Calculated properties

Within r2SCANh, TiGe23N32 (C2/m) is found to have a calculated band gap of 2.93 eV.

Within r2SCAN, NiPt3Si (Pmma) (remark: the magnetic order is undecided) is found to have a net magnetic moment of 0.06 μB/atom.

Within G₀W₀@r2SCAN (with r2SCAN's spin-orbit coupling added), AlCs6Sb3 (P21/m, monoclinic) is found to have a calculated least direct gap by G0W0 with spin-orbit coupling of 1.74 eV and a calculated excess of the least direct gap over the band gap by G0W0 with spin-orbit coupling of 0.15 eV.

Within r2SCAN, Ti3CrC4 (I4/mmm) is found to have a density of 5.16 g/cm³, a cohesive energy of 6.67 eV/atom and a states at Fermi level of 0.337 per eV per atom.

Within r2SCAN, CdIr5NiMgB2 (P2/m, monoclinic) is found to have a formation energy of -0.27 eV/atom.

Ta4GaSn2C2 (P-6m2) was studied in r2SCAN, where its net magnetic moment equals 0.00 μB/atom.

ordered ZnSn0.5Ge0.5N2 (Pc, monoclinic) was studied in r2SCAN, where its electronic permittivity by r2SCAN equals 6.22.

Within HSE06, Ag8Mn7ThF48 (P-1) is found to have a calculated band gap of 2.54 eV.

Ga3Ru2Mn (P4/mmm, tetragonal) was studied in r2SCAN, where its shear modulus equals 78 GPa and its Young's modulus equals 202 GPa.

Ag2CuPS4 (P-42m) was studied in HSE06, where its calculated least direct gap equals 1.56 eV and its density equals 4.45 g/cm³.

Within r2SCAN, AlAsO4 (Cmmm, orthorhombic) is found to have a shear modulus of 160 GPa and a Young's modulus of 391 GPa.

The (01-11) surface of MnCoAs2 (P-3m1) was studied in r2SCAN, where its work function equals 4.79 eV.